scalar-relativistic r2SCAN predicts that an isolated pair of neutral Se and Cd atoms (lowest electronic state found, spin-unrestricted) (remark: spin-contaminated, so the true ground state's may differ) has a net number of unpaired electrons at 0.4 Å of 0.00, a net number of unpaired electrons at 0.5 Å of 0.00 and a net number of unpaired electrons at 0.7 Å of 0.00.

scalar-relativistic LDA predicts that a pair of neutral Nb and In atoms in vacuum (lowest electronic state found, spin-unrestricted) (remark: unlike r2SCAN's) has a net number of unpaired electrons at 0.4 Å of 2, a net number of unpaired electrons at 0.45 Å of 2, a net number of unpaired electrons at 1.6 Å of 2 and a net number of unpaired electrons at 2 Å of 2.

scalar-relativistic r2SCAN gives a pair of neutral He and Cr atoms in vacuum (lowest electronic state found, spin-unrestricted) a net number of unpaired electrons at 1.3 Å of 6, a net number of unpaired electrons at 1.4 Å of 6, a net number of unpaired electrons at 1.5 Å of 6, a net number of unpaired electrons at 1.6 Å of 6, a net number of unpaired electrons at 1.8 Å of 6 and a net number of unpaired electrons at 2 Å of 6.

scalar-relativistic r2SCAN gives an isolated pair of neutral Mn and Au atoms (lowest electronic state found, spin-unrestricted) a net number of unpaired electrons at 0.8 Å of 2, a net number of unpaired electrons at 0.9 Å of 2, a net number of unpaired electrons at 1 Å of 2, a net number of unpaired electrons at 1.1 Å of 2, a net number of unpaired electrons at 1.2 Å of 2 and a net number of unpaired electrons at 1.3 Å of 4.

scalar-relativistic r2SCAN gives a pair of neutral Ca and Ni atoms in vacuum (lowest electronic state found, spin-unrestricted) a net number of unpaired electrons at 0.5 Å of 2, a net number of unpaired electrons at 0.6 Å of 0.00, a net number of unpaired electrons at 0.7 Å of 0.00, a net number of unpaired electrons at 0.8 Å of 0.00, a net number of unpaired electrons at 0.9 Å of 0.00 and a net number of unpaired electrons at 1 Å of 0.00.

scalar-relativistic r2SCAN gives a pair of neutral H and Kr atoms in vacuum (lowest electronic state found, spin-unrestricted) a net number of unpaired electrons at 0.25 Å of 1, a net number of unpaired electrons at 0.3 Å of 1, a net number of unpaired electrons at 0.35 Å of 1, a net number of unpaired electrons at 0.4 Å of 1, a net number of unpaired electrons at 0.45 Å of 1 and a net number of unpaired electrons at 0.5 Å of 1.

scalar-relativistic r2SCAN predicts that an isolated pair of neutral Be and Zn atoms (lowest electronic state found, spin-unrestricted) has a net number of unpaired electrons at 1.4 Å of 2, a net number of unpaired electrons at 1.5 Å of 2, a net number of unpaired electrons at 1.6 Å of 2 and a net number of unpaired electrons at 2.4 Å of 0.00.

scalar-relativistic r2SCAN predicts that an isolated Ni⁰–Ni⁰ atom pair (lowest electronic state found, spin-unrestricted) has a net number of unpaired electrons at 0.8 Å of 4, a net number of unpaired electrons at 0.9 Å of 4, a net number of unpaired electrons at 1 Å of 4, a net number of unpaired electrons at 1.1 Å of 2, a net number of unpaired electrons at 1.2 Å of 2 and a net number of unpaired electrons at 1.3 Å of 2.

scalar-relativistic CCSD(T) gives a pair of neutral He and Ti atoms in vacuum (lowest electronic state found, spin-unrestricted) (remark: unlike r2SCAN's) a net number of unpaired electrons at 0.25 Å of 2, a net number of unpaired electrons at 0.3 Å of 2, a net number of unpaired electrons at 0.35 Å of 2, a net number of unpaired electrons at 1.1 Å of 2, a net number of unpaired electrons at 1.2 Å of 2 and a net number of unpaired electrons at 1.3 Å of 2.

scalar-relativistic MP2 predicts that an isolated pair of neutral Ar and Hf atoms (lowest electronic state found, spin-unrestricted) (remark: unlike r2SCAN's) has a net number of unpaired electrons at 1 Å of 0.00, a net number of unpaired electrons at 1.2 Å of 2, a net number of unpaired electrons at 1.3 Å of 2, a net number of unpaired electrons at 1.4 Å of 2 and a net number of unpaired electrons at 1.5 Å of 2.

scalar-relativistic MP2 predicts that a pair of neutral Mo and I atoms in vacuum (lowest electronic state found, spin-unrestricted) (remark: unlike r2SCAN's) has a net number of unpaired electrons at 1.2 Å of 1 and a net number of unpaired electrons at 1.6 Å of 3.

scalar-relativistic r2SCAN predicts that an isolated pair of neutral He and Zn atoms (lowest electronic state found, spin-unrestricted) has a net number of unpaired electrons at 0.25 Å of 2, a net number of unpaired electrons at 0.3 Å of 2, a net number of unpaired electrons at 0.35 Å of 2, a net number of unpaired electrons at 0.4 Å of 2, a net number of unpaired electrons at 0.45 Å of 2 and a net number of unpaired electrons at 0.5 Å of 2.

scalar-relativistic PBE0 predicts that an isolated pair of neutral Zr and Pd atoms (lowest electronic state found, spin-unrestricted) (remark: unlike r2SCAN's) has a net number of unpaired electrons at 0.45 Å of 2 and a net number of unpaired electrons at 0.5 Å of 2.

scalar-relativistic ωB97M-V gives a pair of neutral Se and Hf atoms in vacuum (lowest electronic state found, spin-unrestricted) (remark: unlike r2SCAN's) a net number of unpaired electrons at 0.9 Å of 0.00, a net number of unpaired electrons at 1.3 Å of 2 and a net number of unpaired electrons at 1.4 Å of 0.00.

scalar-relativistic r2SCAN gives a pair of neutral H and V atoms in vacuum (lowest electronic state found, spin-unrestricted) a net number of unpaired electrons at 0.25 Å of 4, a net number of unpaired electrons at 0.3 Å of 4, a net number of unpaired electrons at 0.35 Å of 4, a net number of unpaired electrons at 0.4 Å of 4, a net number of unpaired electrons at 0.45 Å of 4 and a net number of unpaired electrons at 0.5 Å of 4.

scalar-relativistic r2SCAN gives an isolated pair of neutral Ar and Zr atoms (lowest electronic state found, spin-unrestricted) (remark: spin-contaminated, so the true ground state's may differ) a net number of unpaired electrons at 0.35 Å of 2, a net number of unpaired electrons at 1.2 Å of 0.00, a net number of unpaired electrons at 1.3 Å of 0.00, a net number of unpaired electrons at 1.4 Å of 0.00, a net number of unpaired electrons at 1.5 Å of 0.00 and a net number of unpaired electrons at 1.6 Å of 2.

scalar-relativistic r2SCAN gives a pair of neutral C and Zr atoms in vacuum (lowest electronic state found, spin-unrestricted) a net number of unpaired electrons at 0.4 Å of 2, a net number of unpaired electrons at 0.45 Å of 2, a net number of unpaired electrons at 0.7 Å of 2, a net number of unpaired electrons at 0.8 Å of 2, a net number of unpaired electrons at 0.9 Å of 2 and a net number of unpaired electrons at 1 Å of 2.

scalar-relativistic PBE0 gives a pair of neutral Br and Au atoms in vacuum (lowest electronic state found, spin-unrestricted) (remark: unlike r2SCAN's) a net number of unpaired electrons at 0.35 Å of 2.

scalar-relativistic r2SCAN predicts that a pair of neutral N and Ca atoms in vacuum (lowest electronic state found, spin-unrestricted) has a net number of unpaired electrons at 0.9 Å of 1, a net number of unpaired electrons at 1 Å of 1, a net number of unpaired electrons at 1.1 Å of 1, a net number of unpaired electrons at 1.2 Å of 1, a net number of unpaired electrons at 1.3 Å of 1 and a net number of unpaired electrons at 1.4 Å of 1.

scalar-relativistic r2SCAN gives an isolated pair of neutral Ti and Tl atoms (lowest electronic state found, spin-unrestricted) a net number of unpaired electrons at 0.7 Å of 3, a net number of unpaired electrons at 0.8 Å of 3, a net number of unpaired electrons at 0.9 Å of 3, a net number of unpaired electrons at 1 Å of 3, a net number of unpaired electrons at 1.1 Å of 3 and a net number of unpaired electrons at 1.2 Å of 5.

scalar-relativistic r2SCAN predicts that a pair of neutral Cd and Ba atoms in vacuum (lowest electronic state found, spin-unrestricted) has a net number of unpaired electrons at 1.5 Å of 2, a net number of unpaired electrons at 1.6 Å of 2, a net number of unpaired electrons at 1.8 Å of 2, a net number of unpaired electrons at 2 Å of 2, a net number of unpaired electrons at 2.2 Å of 2 and a net number of unpaired electrons at 2.4 Å of 2.

scalar-relativistic CCSD(T) predicts that a pair of neutral Y and Re atoms in vacuum (lowest electronic state found, spin-unrestricted) (remark: unlike r2SCAN's) has a net number of unpaired electrons at 2.2 Å of 0.00.

scalar-relativistic r2SCAN predicts that a pair of neutral Si and Y atoms in vacuum (lowest electronic state found, spin-unrestricted) has a net number of unpaired electrons at 1.1 Å of 1, a net number of unpaired electrons at 1.2 Å of 1, a net number of unpaired electrons at 1.3 Å of 1, a net number of unpaired electrons at 1.4 Å of 1, a net number of unpaired electrons at 1.5 Å of 1 and a net number of unpaired electrons at 1.6 Å of 1.

scalar-relativistic ωB97M-V predicts that a pair of neutral In and Re atoms in vacuum (lowest electronic state found, spin-unrestricted) (remark: unlike r2SCAN's) has a net number of unpaired electrons at 0.9 Å of 0.00 and a net number of unpaired electrons at 1.2 Å of 0.00.